Calculated properties

With PBEsol, we obtain for Co3Si2 (space group R-3m) an enthalpy of formation of -0.48 eV atom⁻¹.

With r2SCAN, we obtain for Li₂BeSiTe₄ (space group P1, #1) (remark: doubtful: it includes the strain energy of another functional's geometry) an enthalpy of formation of -0.51 eV atom⁻¹.